First-principles data

PBEsol gives tetragonal HfZrAg intermetallic (P4/nmm) a formation enthalpy of -0.05 eV/atom.
r²SCAN+rVV10 predicts that tetragonal Mg4Pd5Au intermetallic (P4/mmm) has a formation enthalpy of -0.60 eV/atom.
r²SCAN+D3(BJ) predicts that orthorhombic HfZrN2 (hafnium zirconium nitride) (Pmmn) has a formation enthalpy of -1.96 eV/atom.
PBEsol gives monoclinic Zr5Sc3Pb8 intermetallic (Cm) a formation enthalpy of -0.24 eV/atom.
PET-OMat-S (machine-learned potential) predicts that orthorhombic BaPb4Se5 (barium lead selenide) (Immm) has a formation enthalpy of -0.85 eV/atom.
r²SCAN gives monoclinic Zn2In2La2TeSe5 (Pm) a formation enthalpy of -1.20 eV/atom.
SevenNet-l3i5 (machine-learned potential) predicts that orthorhombic Cu2Pb3SrO4F4 (Amm2) has a formation enthalpy of -1.75 eV/atom.
r²SCAN+D3(BJ) predicts that orthorhombic TaNb3S8 (tantalum niobium sulfide) (Imm2) has a formation enthalpy of -1.27 eV/atom.
rev-vdW-DF2 predicts that monoclinic SbVS4 (P2/m) has a formation enthalpy of -0.61 eV/atom.
r²SCAN predicts that monoclinic HfZrSn2S8 (hafnium zirconium tin sulfide) (C2/m) has a formation enthalpy of -1.09 eV/atom.
PBEsol predicts that rhombohedral Lu3Te2SeH3 (R32) has a formation enthalpy of -1.19 eV/atom.
PBEsol gives monoclinic In6NSbP2As2 (Cm) a formation enthalpy of -0.03 eV/atom.
r²SCAN+D3(BJ)-ATM gives vacancy-ordered double perovskite SnRb2Br6 a formation enthalpy of -1.59 eV/atom.
MS-PBEl gives BaAu2GaSi (P4/nmm) (remark: doubtful: it includes the strain energy of another functional's geometry) a formation enthalpy of -0.56 eV/atom.
PET-MAD-S 1.6 (machine-learned potential) predicts that monoclinic Sc3TaNb2C6 (scandium tantalum niobium carbide) (C2/m) has a formation enthalpy of -0.79 eV/atom.
LDA gives hexagonal Ti6CoGa2 intermetallic (P-62m) a formation enthalpy of -0.41 eV/atom.
r²SCAN predicts that hexagonal Hf4AlC3 (hafnium aluminum carbide) (P6_3/mmc) has a formation enthalpy of -0.99 eV/atom.
r²SCAN+D3(BJ) predicts that a two-dimensional crystal of monoclinic Sb2SeTe2 (P2/m) (1L) has a formation enthalpy of -0.10 eV/atom.
PET-MAD-S 1.6 (machine-learned potential) predicts that Ga3Al2As3Sb2 (Cm) has a formation enthalpy of -0.39 eV/atom.
rMS-RPBEl gives tetragonal Ta5Te2 (tantalum telluride) (I4/mmm) (remark: doubtful: it includes the strain energy of another functional's geometry) a formation enthalpy of -0.18 eV/atom.
LDA gives monoclinic CdGa4O7 (cadmium gallium oxide) (C2/c) (remark: doubtful: it includes the strain energy of another functional's geometry) a formation enthalpy of -2.04 eV/atom.
PBEsol gives ScHfPt4Si2 (Amm2) a formation enthalpy of -1.14 eV/atom.
HSE06 gives tetragonal TiTaIn2 intermetallic (P4/mmm) (remark: doubtful: it includes the strain energy of another functional's geometry) a formation enthalpy of -0.05 eV/atom.
PET-MAD-S 1.6 (machine-learned potential) gives orthorhombic BaSrIn2P2 (barium strontium indium phosphide) (Imma) a formation enthalpy of -0.84 eV/atom.
rev-vdW-DF2 predicts that tetragonal Y5Te (yttrium telluride) (P4/mmm) (remark: doubtful: it includes the strain energy of another functional's geometry) has a formation enthalpy of -0.37 eV/atom.
r²SCAN predicts that orthorhombic Pd6Au5In intermetallic (Immm) has a formation enthalpy of -0.25 eV/atom.
PBEsol gives rhombohedral K2HF (R-3m) a formation enthalpy of -1.46 eV/atom.
LDA gives ilmenite-type SnMgO3 (R-3) (remark: doubtful: it includes the strain energy of another functional's geometry) a formation enthalpy of -2.44 eV/atom.
r²SCAN gives monoclinic Zr2MoN3 (zirconium molybdenum nitride) (C2/m) a formation enthalpy of -1.40 eV/atom.
PBEsol predicts that orthorhombic Sc3GaO (scandium gallium oxide) (Cmcm) has a formation enthalpy of -1.60 eV/atom.
BEEF-vdW gives tetragonal Y2IrIn intermetallic (P4/mmm) (remark: doubtful: it includes the strain energy of another functional's geometry) a formation enthalpy of -0.68 eV/atom.
HSE06 predicts that trigonal Cu6HfZr2As6 (copper hafnium zirconium arsenide) (P-31m) (remark: doubtful: it includes the strain energy of another functional's geometry) has a formation enthalpy of -0.61 eV/atom.